First-principles data

| crystal | symmetry | method | remark | magnetization M [μB/atom] |
|---|---|---|---|---|
| Mn3IrPd2 | P2/m, monoclinic | PBE | - | 0.00 |
| Mg2Ga5 | I4/mmm, tetragonal | PBE | - | 0.00 |
| Sr3GeO5 | I4cm, tetragonal | r²SCAN | - | 0.00 |
| Cs2AgCrBr6 | Fm-3m | r2SCAN+rVV10 | - | 0.00 |
| BiSb | R3m, rhombohedral | r2SCAN+D4 | - | 0.00 |
| CdNb2O6 | Pbcn, orthorhombic | r²SCAN | - | 0.00 |
| Rb2NiF5 | P4/mmm | HSE06 | - | 0.00 |
| cubic perovskite SrIrO3 | Pm-3m, cubic | r²SCAN | - | 0.00 |
| PdAsS | P213, cubic | PBE | - | 0.00 |
| CuFeVO5 | C2/c, monoclinic | r2SCAN+U | - | 0.00 |
| Cs3Sb | P63/m, hexagonal | r2SCAN+rVV10 | - | 0.00 |
| LuNi2Al3 | P6/mmm, hexagonal | r²SCAN | - | 0.00 |
| Ca5Fe3O12 | P-1 | r2SCAN+U | the magnetic order is undecided | 0.61 |
| SrFe2N3 | Cc | r²SCAN | - | 0.00 |
| SiO2 | I-42d | PBE | - | 0.00 |
| Cs3BiCl6 | I4/m, tetragonal | r2SCAN+rVV10 | - | 0.00 |
| YNi3ZnB | P6/mmm, hexagonal | r²SCAN | - | 0.00 |
| PbFCl-type CaHCl | P4/nmm, tetragonal | HSE06 | - | 0.00 |
| Hf9Ge5Te7 | P3m1 | r2SCAN+rVV10 | - | 0.00 |
| LiNbO3-type ZnTiO3 | R3c, rhombohedral | PBE | - | 0.00 |
| FeF3 | P63/mcm, hexagonal | r2SCAN+U | the magnetic order is undecided | 1.25 |
| BaCuSF | P4/nmm | r²SCAN | - | 0.00 |
| Na2Y2CdTe5 | P3m1, trigonal | r2SCAN+rVV10 | - | 0.00 |
| TlYbI3 | R-3, rhombohedral | r²SCAN | - | 0.00 |
| Tl2NiCoCl6 | Pmma, orthorhombic | r2SCAN+U | - | 0.00 |
| CrTi3O8 | P-4m2, tetragonal | r2SCAN+U | the magnetic order is undecided | 0.17 |
| KAgO | Cmc21, orthorhombic | PBEsol | - | 0.00 |
| NpFeB4 | Pbam, orthorhombic | r²SCAN | the magnetic order is undecided | 0.83 |
| Sr2NbMoO6 | P4/mbm, tetragonal | r2SCAN+rVV10 | - | 0.00 |
| Rb2Hg3O4 | Ibam, orthorhombic | r²SCAN | - | 0.00 |
| In2HfI6 | P21/c, monoclinic | LDA | - | 0.00 |
| SrHgSiS4 | I-4, tetragonal | r2SCAN+rVV10 | - | 0.00 |